Computed values

When a S-on-N substitution (next to 2 Al, 3 In and 1 Sc) in monoclinic scandium indium aluminum nitride (ScIn2AlN4) in P2/m (1/16 substitution) is calculated with HSE (remark: doubtful: it includes the strain energy of another functional's geometry), the substitutional energy is 1.71 eV.
When a Cd-on-Ti substitution in C11b Ti2Pd (1/18 substitution) is calculated with HSE (remark: doubtful: it includes the strain energy of another functional's geometry), the substitutional energy is 1.05 eV.
When a Mg-on-In substitution (site 2 of 4) in triclinic In4AlAsSb4 in P1 (1/12 substitution) is calculated with r²SCAN (remark: doubtful), the substitutional energy is 0.10 eV.
When a Mg-on-Sb substitution in tetragonal LiCu2SbSe4 in I-42m (1/4 substitution) is calculated with GGA-PBEsol, the substitutional energy is -0.82 eV.
When a Pd-on-Pt substitution in tetragonal Ta-Pt compound TaPt in P4/nmm (1/16 substitution) is calculated with SG4 (remark: doubtful: it includes the strain energy of another functional's geometry), the substitutional energy is 0.43 eV.
When Al substituting for Si (site 2 of 2) in CaZrIr4Si4 in P4/mmm (1 in 16) is calculated with r2SCAN+SOC, the substitutional energy is 0.50 eV.
We ran r2SCAN+rVV10 on a Mn-on-Ni substitution (site 2 of 4) in monoclinic scandium nickel phosphide (Sc3Ni7P4) in C2/m (1/14 substitution) (remark: doubtful: it includes the strain energy of another functional's geometry) and found that its substitutional energy is 0.16 eV.
When Pt substituting for Ir (site 1 of 3) in MgSc6Ir5 in C2/m (1 in 10) is calculated with r2SCAN+rVV10, the substitutional energy is -0.38 eV.
When a S-on-Se substitution (site 1 of 8) in trigonal tantalum tungsten molybdenum selenide (Ta2WMoSe8) in P3m1 (1/24 substitution) is calculated with optB88-vdW (remark: doubtful: it includes the strain energy of another functional's geometry), the substitutional energy is -0.78 eV.
When a Mn-on-Sn substitution in A15 Ta3Sn (1/8 substitution) is calculated with TM (remark: doubtful: it includes the strain energy of another functional's geometry), the substitutional energy is 0.92 eV.
We ran PET-OMat-S (machine-learned potential) on Ga substituting for Si (3-fold site) in ScRhNiSi3 in C2/m (1 in 24) and found that its substitutional energy is 0.33 eV.
When a Li-on-Ag substitution (next to 2 Ag and 10 Au) in orthorhombic Au-Ag compound Au13Ag3 in Amm2 (1/6 substitution) is calculated with DFT-LDA (remark: doubtful: it includes the strain energy of another functional's geometry), the substitutional energy is -1.10 eV.
We ran GGA-PBEsol on an Ag-on-Au substitution in orthorhombic La-Au compound La2Au in Pnma (1/8 substitution) and found that its substitutional energy is 1.20 eV.
We ran HSE on a Pd-on-Sn substitution in chalcopyrite ZnSnAs2 (1/8 substitution) (remark: doubtful) and found that its substitutional energy is 1.65 eV.
We ran r²SCAN on a Sb-on-Ir substitution (site 1 of 2) in orthorhombic iridium silicide (Ir2Si) in Pnma (1/16 substitution) and found that its substitutional energy is 2.63 eV.
We ran r2SCAN+rVV10 on a Li-on-Ga substitution in MAX-phase V2GaC (1/8 substitution) and found that its substitutional energy is 1.27 eV.